We ran optB86b-vdW on CsIrO2 (P-3m1) and found that its average volume per atom is 15.6 Å3/atom.

We ran PBEsol+DMFT on Co2HfGe2 (I4/mmm) and found that its largest persistent d-electron local moment in the paramagnet is 0.194 μ_B, its largest instantaneous d-electron local moment is 1.383 μ_B and its mass enhancement m*/m is 1.323.

When TiNbRu4Rh2Al4 (C2/m) is calculated with MACE-MPA-0 (machine-learned potential), the Hill shear modulus is 112.6 GPa, the E_VRH is 290.4 GPa, the highest Gamma-point phonon wavenumber of the calculated cell is 315.8 cm-1, the energy relative to the composition-weighted average of TiRu2RhAl2 and NbRu2RhAl2 in their Cmmm forms is -6.980 meV atom⁻¹, the νH is 0.290 and the speed of sound (longitudinal, polycrystalline) is 6.745 km/s.

We ran GAM on LT-TiPtGe and found that its average volume per atom is 18.1 Å3/atom.

We ran PET-MAD-S 1.6 (machine-learned potential) on CsK2Ac3Te6 (C2/m) and found that its formation energy per atom is -1.74 eV atom⁻¹.

We ran M08-HX on ScGaAl2N4 (P4mm) (under an applied pressure of 2 GPa) and found that its calculated Eg^dir is 4.683 eV.

When Mg2SnPbS2Se2 (Cm) (+2% uniaxial deformation along [001]) is calculated with DFT (PBEsol) (remark: without LO-TO splitting), the highest phonon wavenumber at q = 0 (without LO–TO splitting) is 246 cm-1.

When ScNbGa (P4/nmm) is calculated with HSE06 hybrid DFT, the formation energy per atom is -0.51 eV atom⁻¹.

We ran DFT (PBEsol) on Ru5Ni (P-6m2) and found that its min. optical phonon freq. at Γ (imag. as negative) is 83.41 cm-1.

When BaSrCa2Ni4Si4 (I4mm) is calculated with rSCAN (remark: doubtful: it includes the strain energy of another functional's geometry), the energy relative to the composition-weighted average of BaCaNi2Si2 and SrCaNi2Si2 in their P4mm forms is -1.557 meV atom⁻¹.

We ran PET-OMat-S (machine-learned potential) on B2NP (P-4m2) (+3% biaxial strain in the (110) plane) and found that its E(ε) − E(0) is 23.77 meV atom⁻¹ and its mean biaxial stress (tension positive) is 14.13 GPa.

When Ta2Ag (P4/nmm) is calculated with DFT (PBEsol), the average volume per atom is 17.3 Å3/atom.

When Ta2Cu (I4/mmm) is calculated with HSE06 hybrid DFT, the calculated energy band gap is 0.00 eV.

We ran DFT-LDA on AgTi2As3 (P-4m2) and found that its density of states N(E) averaged over approximately EF ± 0.2 eV is 0.501 states/eV per atom.

We ran HSE06 hybrid DFT on SrMoAsO6 (P312) and found that its formation energy per atom is -1.96 eV atom⁻¹.

We ran r²SCAN+rVV10 on LaPtNiSn (R3m) and found that its average volume per atom is 21.2 Å3/atom.